Q: What does r2SCAN+rVV10 shifted to the HSE06 gap give for RbSb4F13 (No. 87)?
A: The refractive index at 589 nm (across c) is 1.68 and the refractive index at 589 nm (along c) is 1.70.

Task: estimate the r2SCAN shifted to the HSE06 gap result for Cs2KPbF8 (P2/m).
Answer: refractive index at 589 nm (along a) 1.45, refractive index at 589 nm (along b) 1.47 and refractive index at 589 nm (perpendicular to the ab plane) 1.58

Task: estimate the r2SCAN+U shifted to the HSE06 gap result for CsBaCrF6 (No. 74).
Answer: refractive index at 589 nm (along a) 1.49, refractive index at 589 nm (along b) 1.51 and refractive index at 589 nm (along c) 1.51

Q: What does r2SCAN+rVV10 shifted to the HSE06 gap give for C27H41NO8S (No. 1)?
A: The refractive index at 589 nm (at 53° from a) is 1.58, the refractive index at 589 nm (at 35° from c) is 1.69 and the refractive index at 589 nm (at 43° from b) is 1.76.

Task: estimate the r2SCAN shifted to the HSE06 gap result for BaWN3 (No. 12).
Answer: refractive index at 589 nm (at 28° from c) 2.75, refractive index at 589 nm (along b) 3.45 and refractive index at 589 nm (at 13° from a) 4.14

Q: What does r2SCAN+rVV10 shifted to the HSE06 gap give for NaLi2AcBi2 (P-3m1)?
A: The refractive index at 589 nm (across c) is 4.49 and the refractive index at 589 nm (along c) is 3.83.

Task: estimate the r2SCAN+U+rVV10 shifted to the HSE06 gap result for KTl2WCl8 (P2/m).
Answer: refractive index at 589 nm (along c) 1.39, refractive index at 589 nm (along b) 1.78 and refractive index at 589 nm (perpendicular to the bc plane) 2.07

Q: What does r2SCAN+rVV10 shifted to the HSE06 gap give for Ag2InAsSe4 (P1)?
A: The refractive index at 589 nm (at 15° from a) is 3.84, the refractive index at 589 nm (at 31° from b) is 4.62 and the refractive index at 589 nm (at 37° from c) is 4.69.

Task: estimate the r2SCAN shifted to the HSE06 gap result for Cs3Au2F (Cmcm).
Answer: refractive index at 589 nm (along a) 2.22, refractive index at 589 nm (along b) 2.20 and refractive index at 589 nm (along c) 2.28

Q: What does r2SCAN shifted to the HSE06 gap give for NaGa(SO4)2 (No. 12)?
A: The refractive index at 589 nm (at 19° from a) is 1.61, the refractive index at 589 nm (along b) is 1.61 and the refractive index at 589 nm (at 17° from c) is 1.63.

Task: estimate the r2SCAN+rVV10 shifted to the HSE06 gap result for KCrP2Se4S3 (No. 5).
Answer: refractive index at 589 nm (nearly perpendicular to the ab plane) 2.51, refractive index at 589 nm (at 3° from a) 2.72 and refractive index at 589 nm (along b) 2.73

Task: estimate the r2SCAN+rVV10 shifted to the HSE06 gap result for Ba2ZnBiSb (Cmc21).
Answer: refractive index at 589 nm (along a) 4.35, refractive index at 589 nm (along b) 4.11 and refractive index at 589 nm (along c) 4.38